Computed values

## HgMgTe4Zn2 (P3m1)
HSE06 hybrid DFT results
E_f: -0.62 eV atom⁻¹

## BiInO2 (P63/mmc)
GGA-PBEsol results
E_f: -1.25 eV atom⁻¹

## Nb5Sn2W (P-4m2)
GGA-PBEsol results
E_f: -0.17 eV atom⁻¹

## MoSi2Ta2Zr (Cm)
HSE06 hybrid DFT results
remark: doubtful: it includes the strain energy of another functional's geometry
E_f: -0.59 eV atom⁻¹

## AuPd2SbSn2 (R-3m)
HSE06 hybrid DFT results
remark: doubtful: it includes the strain energy of another functional's geometry
E_f: -0.30 eV atom⁻¹

## AuBa2Cu (Fm-3m)
SCAN results
E_f: -0.38 eV atom⁻¹

## PtRh5 (P-62m)
HSE06 hybrid DFT results
remark: doubtful: it includes the strain energy of another functional's geometry
E_f: 0.11 eV atom⁻¹

## AsCl6Li2Tl (R-3)
HSE06 hybrid DFT results
E_f: -1.24 eV atom⁻¹

## CuRuW2 (Cmmm)
SOGGA11 results
E_f: 0.20 eV atom⁻¹

## Fe2Ga2La (I4/mmm)
HSE06 hybrid DFT results
E_f: -0.26 eV atom⁻¹

## AuTa3Zn2 (P4/mmm)
GGA-PBEsol results
E_f: -0.04 eV atom⁻¹

## PdPt2S4SeTe (P1)
SOGGA results
remark: doubtful: it includes the strain energy of another functional's geometry
E_f: -0.35 eV atom⁻¹

## CaAgSb (F-43m)
r2SCAN+D3(BJ) results
E_f: -0.75 eV atom⁻¹

## MgPb3O4 (P-43m)
GGA-PBEsol results
E_f: -1.25 eV atom⁻¹

## In3Ga2P3As2 (Imm2)
BEEF-vdW results
E_f: -0.26 eV atom⁻¹

## Pt2RuZn (I-4m2)
TM results
E_f: -0.11 eV atom⁻¹

## Ta2WRu3 (Amm2)
HSE06 hybrid DFT results
remark: doubtful: it includes the strain energy of another functional's geometry
E_f: -0.13 eV atom⁻¹

## CdCu2GeSSeTe2 (Cm)
GGA-PBEsol results
E_f: -0.23 eV atom⁻¹

## GeO4Ti (Cc)
WC results
remark: doubtful: it includes the strain energy of another functional's geometry
E_f: -2.29 eV atom⁻¹

## Au3BaGa2 (P6/mmm)
DFT-LDA results
E_f: -0.50 eV atom⁻¹

## Se6Sn2Ti (R-3)
rVV10 results
E_f: -0.50 eV atom⁻¹

## Al2As2BiGa (Cm)
r2SCAN meta-GGA results
E_f: -0.34 eV atom⁻¹

## ClF6Rb (R-3m)
r2SCAN+D3(BJ)-ATM results
E_f: -1.31 eV atom⁻¹

## NiSc2Zn3 (R-3m)
GGA-PBEsol results
E_f: -0.40 eV atom⁻¹

## Ba2CuSi (R3m)
PET-OMAD-S (machine-learned potential) results
E_f: -0.30 eV atom⁻¹

## Cu4IrNb (F-43m)
MACE-MPA-0 (machine-learned potential) results
E_f: -0.10 eV atom⁻¹

## Mg2Si2Y (P4/mmm)
WC results
E_f: -0.42 eV atom⁻¹

## Heusler InMgNi2
LAK results
E_f: -0.12 eV atom⁻¹

## GeSi6C (P3m1)
GGA-PBEsol results
E_f: 0.25 eV atom⁻¹

## Y2CuAu (Fm-3m)
MS0 results
E_f: -0.65 eV atom⁻¹

## NbO4Sr2 (I4/mmm)
r2SCAN+rVV10 results
E_f: -3.10 eV atom⁻¹

## Se4SnZr (P2/m)
HSE06+D3(BJ) results
E_f: -0.93 eV atom⁻¹